## gaseous [CoI2]2
PBE0-D3(BJ) results
remark: a ground state's spin is unsure
energy of the septet relative to the singlet: 4.0 kJ/mol